DFT results

PtTiSc (P-62m)
functional: HSE
computed band gap E_g: 0.00 eV

In₂Eu (Imma)
functional: GGA-PBEsol
a: 4.952 Å
lattice parameter b: 7.580 Å
lattice constant c: 8.550 Å
theoretical density: 7.898 g/cc
avg. NN distance r_NN: 3.041 Å
mean bond length at the In site for 10-fold coordination: 3.248 Å

Ti₂HfSe, slab model of the (110) surface, thickness ≈ 10 Å, indices referred to the ordered cell
functional: GGA-PBEsol
near-Fermi-level density of states (DOS, window half-width ≈ 0.2 eV): 0.823 states/eV per atom

YGaF6 (Fm-3m), Zr substituting for Y, 1 in 8
functional: r²SCAN+D3(BJ)-ATM
total magnetic moment per cell: 1 Bohr magnetons
largest on-site spin moment: 0.566 Bohr magnetons

ZnCd₃S₂Te₂ (P3m1)
functional: GGA-PBEsol
bulk modulus: 51 GPa

PdZr₂S₄ (I4₁/amd), neutral S-site vacancy (V_S), 28-atom simulation cell
functional: HSE
computed width of the largest electronic gap close to E_F: 0.419 eV
computed electronic gap between occupied and empty levels: 0.000 eV

Cu₂SrSiS₄ (I-42m), (100) surface plane, 15.3 Å thick layer
functional: r²SCAN
computed band gap E_g: 1.70 eV
experiment: bulk Cu2SrSiS4 (trigonal): band gap = 3.4 eV

B₂NP (P-4m2)
functional: BEEF-vdW
transverse sound velocity v_t of the polycrystalline aggregate: 8.091 km s⁻¹
elastic Debye temperature θ_D: 1286 K